Simulation summary

Crystal; Symmetry; Functional; Remark; Result
Mg; I4/mmm, No. 139; DFT (r2SCAN); "not checked against measurements; in this method it relaxed into a higher symmetry; the lattice has imaginary phonons at 295 K in one or more functionals"; "Mg s-state weight in the summed PDOS at E_F 33 %; Mg p-state weight in the summed PDOS at E_F 66 %; Mg d contribution to the projected density of states at the Fermi level 1 %"
Pd₂Ta; Immm, No. 71; DFT (r2SCAN); not checked against measurements; "Ta s-state weight in the summed PDOS at E_F 4 %; Ta p-state weight in the summed PDOS at E_F 3 %; Ta d contribution to the projected density of states at the Fermi level 56 %; Pd s-state weight in the summed PDOS at E_F 4 %; Pd p-state weight in the summed PDOS at E_F 7 %; Pd d contribution to the projected density of states at the Fermi level 27 %"
Ni₂LuSi₂; I4/mmm, No. 139; DFT (r2SCAN); not checked against measurements; "Si p-state weight in the summed PDOS at E_F 22 %; Si d contribution to the projected density of states at the Fermi level 1 %"
Ta₂Si; I4/mcm, No. 140; DFT (r2SCAN); not checked against measurements; "Ta s-state weight in the summed PDOS at E_F 4 %; Ta p-state weight in the summed PDOS at E_F 5 %; Ta d contribution to the projected density of states at the Fermi level 85 %; Si p-state weight in the summed PDOS at E_F 4 %; Si d contribution to the projected density of states at the Fermi level 2 %"
Al₃Zr₄; P6/mmm, No. 191; DFT (r2SCAN); not checked against measurements; "Zr s-state weight in the summed PDOS at E_F 4 %; Zr p-state weight in the summed PDOS at E_F 3 %; Zr d contribution to the projected density of states at the Fermi level 77 %; Al s-state weight in the summed PDOS at E_F 1 %; Al p-state weight in the summed PDOS at E_F 14 %; Al d contribution to the projected density of states at the Fermi level 1 %"
LuGa3; Pm-3m; DFT (r2SCAN); not checked against measurements; "Lu s-state weight in the summed PDOS at E_F 2 %; Lu d contribution to the projected density of states at the Fermi level 29 %; Ga s-state weight in the summed PDOS at E_F 21 %; Ga p-state weight in the summed PDOS at E_F 46 %; Ga d contribution to the projected density of states at the Fermi level 1 %"
Pd₂LaSi₂; I4/mmm, No. 139; DFT (r2SCAN); not checked against measurements; "La s-state weight in the summed PDOS at E_F 1 %; La p-state weight in the summed PDOS at E_F 1 %; La d contribution to the projected density of states at the Fermi level 26 %; relative contribution of La f states to the PDOS at E_F 3 %; Pd s-state weight in the summed PDOS at E_F 2 %; Pd p-state weight in the summed PDOS at E_F 3 %"
Ni₄YB; P6/mmm, No. 191; DFT (r2SCAN); not checked against measurements; B p-state weight in the summed PDOS at E_F 10 %
half-Heusler SnAuMg; -; DFT (r2SCAN); not checked against measurements; Sn p-state weight in the summed PDOS at E_F 66 %
beta-brass (ZnCu); -; DFT (r2SCAN); not checked against measurements; "Cu s-state weight in the summed PDOS at E_F 18 %; Cu p-state weight in the summed PDOS at E_F 23 %; Cu d contribution to the projected density of states at the Fermi level 18 %; Zn s-state weight in the summed PDOS at E_F 15 %; Zn p-state weight in the summed PDOS at E_F 25 %; Zn d contribution to the projected density of states at the Fermi level 1 %"